Calculations on Re2AgIn (space group P4/mmm) (lattice fixed to that of Re2AgAl) with r2SCAN meta-GGA yield a mean distance to the nearest neighbour of 2.679 Å and a mean distance from the In site to its 8 nearest neighbours of 2.753 Å.
With PBE+D3, we obtain for α-cristobalite silicon dioxide (space group P4_12_12) (remark: doubtful: it includes the strain energy of another functional's geometry) an energy relative to the P43212 structure of 0.06 meV/atom.
Calculations on In2Sn2O7 (space group C2/m) (at 6 GPa) with PET-OMAD-S (machine-learned potential) yield a volume of 13.8 Å³ per atom.
With DFT (PBEsol), we obtain for Zr3Si2O10 (space group C2/m) a volume of 11.6 Å³ per atom.
With HSE06+D3(BJ), we obtain for α-potassium hydrogen difluoride (space group I4/mcm) (uniaxial [110] strain of -1.5%) a computed band gap of 9.35 eV.
With HSE06@PBE, we obtain for silicon nitride (Si3N4) (space group I-43d) (lattice fixed to that of Ge3N4) a computed band gap of 3.90 eV. As measured, unstrained Si3N4 (amorphous) has a band gap of 5.0 eV (298 K).
With r2SCAN+rVV10, we obtain for FeTaSe4 (space group P-6m2) (non-spin-polarized) a computed band gap of 0.00 eV.
With PET-OMat-S (machine-learned potential), we obtain for CoRhPt2Cu2 (space group Pmm2) a lowest optical phonon at the zone centre (negative if imaginary) of 61.21 cm⁻¹.